First-principles data

We ran r2SCAN+rVV10 on monoclinic P21/c HfO2 co-doped with Y (6.25%) and Ta (6.25%) on the cation sublattice (lattice-matched to the polar phase's (001) plane under -2% biaxial strain, own minimum-energy orientation, cation disorder from a single Hf28Y2Ta2O64 SQS) (remark: not checked against measurements) and found that its energy referenced to the polar Pca21 film is -28.2 meV per formula unit. When P42/nmc-phase Hf0.5Zr0.5O2 whose cation sites are 3.12% Ba and whose O sites are 1.56% vacant, the vacancies compensating the dopant (lattice-matched to the polar phase's (001) plane under +3% biaxial strain, own minimum-energy orientation, cation disorder from a single Zr16Hf15BaO63 SQS) is calculated with HSE06 on r2SCAN+rVV10 geometries (remark: the same calculation in r2SCAN+rVV10 missed its lab check; the tetragonal cell is distorted, and is tetragonal only on average), the energy referenced to the polar Pca21 film is 39.3 meV per formula unit. We ran DFT (PBEsol) on P42/nmc-phase Hf0.5Zr0.5O2 whose cation sites are 3.12% Sr and whose O sites are 1.56% vacant, the vacancies compensating the dopant (lattice-matched to the polar phase's (001) plane under -1% biaxial strain, own minimum-energy orientation, cation disorder from a single Zr16Hf15SrO63 SQS) (remark: the same calculation in r2SCAN+rVV10 missed its lab check) and found that its energy referenced to the polar Pca21 film is 38.8 meV per formula unit. We ran r2SCAN+rVV10 on non-polar orthorhombic (Pbcn) HfO2 with Al on 12.5% of the cation sites and compensating vacancies on 3.12% of the O sites (clamped to the polar phase's (001) plane at -2% biaxial strain, in its own lowest orientation, one quasi-random Hf28Al4O62 cell) (remark: not checked against measurements; a more distorted form of the stress-free polar phase is lower) and found that its energy referenced to the polar Pca21 film is -22.1 meV per formula unit. We ran DFT (PBEsol) on tetragonal (P42/nmc) Hf0.5Zr0.5O2 with Sn on 6.25% of the cation sites (clamped to the polar phase's (001) plane at -2% biaxial strain, in its own lowest orientation, one quasi-random Hf15Zr15Sn2O64 cell) (remark: the same calculation in r2SCAN+rVV10 missed its lab check; the tetragonal cell has distorted in this method) and found that its energy referenced to the polar Pca21 film is 39.9 meV per formula unit. When Ce-doped polar orthorhombic HfO2 (Pca2₁) with Ce on 12.5% of cation sites (lattice-matched to the polar phase's (001) plane under -2% biaxial strain, own minimum-energy orientation, cation disorder from a single Hf28Ce4O64 SQS) is calculated with HSE06 on r2SCAN+rVV10 geometries (remark: not checked against measurements), the energy referenced to the polar Pca21 film is -31.6 meV per formula unit. We ran r2SCAN meta-GGA on Sc-doped orthorhombic Pbcn HfO2 with 6.25% of cation sites doped and charge-compensating O vacancies on 1.56% of O sites (lattice-matched to the polar phase's (001) plane under -2% biaxial strain, own minimum-energy orientation, cation disorder from a single Hf30Sc2O63 SQS) (remark: not checked against measurements) and found that its energy referenced to the polar Pca21 film is 8.3 meV per formula unit. We ran DFT-LDA on ZrO2 in the polar orthorhombic Pca2_1 phase (epitaxially strained to the (011) plane of the polar phase at +2% biaxial strain, in its own lowest-energy orientation) (remark: not checked against measurements) and found that its energy referenced to the polar Pca21 film is 0.0 meV per formula unit. We ran r2SCAN+rVV10 on Er-substituted m-phase ZrO2 (P21/c) with an Er cation fraction of 6.25% and a compensating O-vacancy fraction of 1.56% (lattice-matched to the polar phase's (001) plane under -2% biaxial strain, own minimum-energy orientation, cation disorder from a single Zr30Er2O63 SQS) (remark: not checked against measurements) and found that its energy referenced to the polar Pca21 film is -12.2 meV per formula unit. We ran r2SCAN+rVV10 on monoclinic (P21/c) HfO2 with La on 6.25% of the cation sites and Ta on 6.25% of the cation sites (clamped to the polar phase's (001) plane at +2% biaxial strain, in its own lowest orientation, one quasi-random Hf28La2Ta2O64 cell) (remark: not checked against measurements) and found that its energy referenced to the polar Pca21 film is -55.9 meV per formula unit. When ferroelectric Pca21-phase Hf0.5Zr0.5O2 with uncompensated V_O (3.12% of O sites) (lattice-matched to the polar phase's (111) plane under 0% biaxial strain, own minimum-energy orientation, cation disorder from a single Hf16Zr16O62 SQS) is calculated with DFT (PBEsol) (remark: not checked against measurements), the energy referenced to the polar Pca21 film is 0.0 meV per formula unit. We ran r2SCAN meta-GGA on polar orthorhombic (Pca21) HfO2 with Y on 6.25% of the cation sites and compensating vacancies on 1.56% of the O sites (clamped to the polar phase's (111) plane at 0% biaxial strain, in its own lowest orientation, one quasi-random Hf30Y2O63 cell) (remark: not checked against measurements) and found that its energy referenced to the polar Pca21 film is 0.0 meV per formula unit. When vacancy-compensated Gd-doped Pca2₁ HfO2, Gd on 6.25% of cation sites and vacancies on 1.56% of O sites (lattice-matched to the polar phase's (111) plane under 0% biaxial strain, own minimum-energy orientation, cation disorder from a single Hf30Gd2O63 SQS) is calculated with r2SCAN+rVV10 (remark: not checked against measurements), the energy referenced to the polar Pca21 film is 0.0 meV per formula unit. When vacancy-compensated Zn-doped Pca2₁ ZrO2, Zn on 3.12% of cation sites and vacancies on 1.56% of O sites (lattice-matched to the polar phase's (001) plane under 0% biaxial strain, own minimum-energy orientation, cation disorder from a single Zr31ZnO63 SQS) is calculated with HSE06 on r2SCAN+rVV10 geometries (remark: not checked against measurements), the energy referenced to the polar Pca21 film is 0.0 meV per formula unit. When polar orthorhombic (Pca21) Hf0.5Zr0.5O2 with Ti on 12.5% of the cation sites (clamped to the polar phase's (111) plane at +2% biaxial strain, in its own lowest orientation, one quasi-random Hf14Zr14Ti4O64 cell) is calculated with DFT (PBEsol) (remark: not checked against measurements), the energy referenced to the polar Pca21 film is 0.0 meV per formula unit. We ran HSE06 on r2SCAN+rVV10 geometries on centrosymmetric orthorhombic Hf0.5Zr0.5O2 (Pbcn) (lattice-matched to the polar phase's (101) plane under +3% biaxial strain, own minimum-energy orientation, cation disorder from a single Hf16Zr16O64 SQS) (remark: not checked against measurements) and found that its energy referenced to the polar Pca21 film is -34.0 meV per formula unit. When antipolar orthorhombic (Pbca) ZrO2 with Ca on 6.25% of the cation sites and compensating vacancies on 3.12% of the O sites (clamped to the polar phase's (001) plane at 0% biaxial strain, in its own lowest orientation, one quasi-random Zr30Ca2O62 cell) is calculated with r2SCAN+rVV10 (remark: not checked against measurements; the polar phase is strongly distorted), the energy referenced to the polar Pca21 film is -6.7 meV per formula unit. We ran HSE06 on r2SCAN+rVV10 geometries on antipolar o-ZrO2 (Pbca) with 12.5% Sc cation substitution compensated by 3.12% vacancies on the O sublattice (lattice-matched to the polar phase's (111) plane under 0% biaxial strain, own minimum-energy orientation, cation disorder from a single Zr28Sc4O62 SQS) (remark: not checked against measurements; the polar phase is strongly distorted) and found that its energy referenced to the polar Pca21 film is 1.2 meV per formula unit. When tetragonal (P42/nmc) HfO2 with uncompensated O vacancies on 3.12% of the O sites (lattice-matched to the (111) plane of the polar phase at 0% biaxial strain, in its own lowest-energy orientation, Hf32O62 supercell) is calculated with r2SCAN+rVV10 (remark: this method missed its lab check), the energy referenced to the polar Pca21 film is 73.4 meV per formula unit. When Al-Ta co-doped Pbcn Hf0.5Zr0.5O2 (6.25 cat.% Al, 6.25 cat.% Ta) (lattice-matched to the polar phase's (001) plane under 0% biaxial strain, own minimum-energy orientation, cation disorder from a single Hf14Zr14Al2Ta2O64 SQS) is calculated with DFT (PBEsol) (remark: not checked against measurements), the energy referenced to the polar Pca21 film is 71.5 meV per formula unit. When Ti-doped m-HfO2 (P21/c), 12.5 cat% Ti (lattice-matched to the polar phase's (001) plane under -2% biaxial strain, own minimum-energy orientation, cation disorder from a single Hf28Ti4O64 SQS) is calculated with DFT (PBEsol) (remark: not checked against measurements), the energy referenced to the polar Pca21 film is -59.9 meV per formula unit. When tetragonal (P42/nmc) ZrO2 with Ga on 6.25% of the cation sites and compensating vacancies on 1.56% of the O sites (clamped to the polar phase's (001) plane at +1% biaxial strain, in its own lowest orientation, one quasi-random Zr30Ga2O63 cell) is calculated with DFT (PBEsol) (remark: the same calculation in r2SCAN+rVV10 missed its lab check; the tetragonal cell has distorted in this method), the energy referenced to the polar Pca21 film is -22.7 meV per formula unit. We ran r2SCAN+rVV10 on monoclinic (P21/c) Hf0.5Zr0.5O2 with Sc on 12.5% of the cation sites and compensating vacancies on 3.12% of the O sites (clamped to the polar phase's (001) plane at 0% biaxial strain, in its own lowest orientation, one quasi-random Hf14Zr14Sc4O62 cell) (remark: not checked against measurements) and found that its energy referenced to the polar Pca21 film is -25.6 meV per formula unit. We ran r2SCAN+rVV10 on antipolar orthorhombic (Pbca) HfO2 with Ca on 6.25% of the cation sites and compensating vacancies on 3.12% of the O sites (clamped to the polar phase's (111) plane at +2% biaxial strain, in its own lowest orientation, one quasi-random Hf30Ca2O62 cell) (remark: not checked against measurements) and found that its energy referenced to the polar Pca21 film is -11.4 meV per formula unit.